{"compound": "monoclinic MoOCl3", "space_group": "P2_1/c", "system": "Nb_{Mo}, 1 in 8", "method": "PBEsol0", "theoretical maximum gap around the Fermi energy [eV]": 3.246, "theoretical HOMO-LUMO energy gap ΔE_HL [eV]": 3.246, "M_tot per cell [μB]": 7, "largest on-site spin moment [μB]": 0.465}
{"compound": "orthorhombic Ir2YB2", "space_group": "Fddd", "system": "(010) surface plane, 9.2 Å film", "method": "DFT-LDA", "remark": "doubtful: it includes the strain energy of another functional's geometry", "surface formation energy [J/m2]": 2.39}
{"compound": "WMo7N4", "space_group": "Pmm2", "system": "neutral Mo vacancy (site 4 of 7), 24-atom cell", "method": "r2SCAN meta-GGA", "average outward displacement of the defect's nearest neighbors [Å]": -0.047, "maximum host-atom displacement Δr_max [Å]": 0.110}
{"compound": "rhombohedral Ga3In2P3As2", "space_group": "R3m", "method": "r2SCAN meta-GGA", "a-axis lattice constant [Å]": 4.039, "c-axis lattice parameter [Å]": 49.75}
{"compound": "trigonal LaLi2NaP2", "space_group": "P-3m1", "system": "Hg_{Li}, 1 in 18", "method": "r2SCAN meta-GGA", "a-axis lattice constant [Å]": 4.320, "c-axis lattice parameter [Å]": 7.175, "mean distance between the dopant and its 7 nearest neighbours [Å]": 2.830, "ΔV_atom/V_atom [%]": 0.659}
{"compound": "orthorhombic RuMo5Nb6", "space_group": "Immm", "system": "(001) surface plane, 20.3 Å film", "method": "r2SCAN meta-GGA", "work function φ [eV]": 4.52}
{"compound": "tetragonal GaNbZr", "space_group": "I4/mmm", "system": "(100) surface plane, 7.6 Å film", "method": "r2SCAN meta-GGA", "work function φ [eV]": 3.67}
{"compound": "hexagonal Bi2Zr6Mg", "space_group": "P-62m", "system": "(10-10) surface plane, 13.5 Å film", "method": "HSE06 hybrid DFT", "electronic density of states near the Fermi level (within about 0.2 eV) [states/eV per atom]": 0.664}
{"compound": "Sn4Ir4In2Ca", "system": "slab model of the (001) surface, about 14 Å thick (on the ordered crystal's own axes), with Ge for the outermost Sn", "method": "HSE12", "electronic density of states near the Fermi level (within about 0.2 eV) [states/eV per atom]": 0.337}
{"compound": "rhombohedral Ti2SbTe2", "space_group": "R-3m", "system": "two-dimensional crystal, 1 layer", "method": "r2SCAN+SOC", "remark": "doubtful: it includes the strain energy of another functional's geometry", "formation energy per atom [eV per atom]": -0.65}
{"compound": "monoclinic Ge6Si5C3", "space_group": "Cm", "system": "V_{Si}× (site 5 of 5), 28-atom cell", "method": "GFN1-xTB (tight binding)", "electronic density of states near the Fermi level (within about 0.4 eV) [states/eV per atom]": 0.240}
{"compound": "CdI2-type HfTe2", "system": "W_{Hf}, 1 in 9", "method": "r2SCAN+rVV10", "remark": "doubtful", "substitution energy E_sub [eV]": 3.97}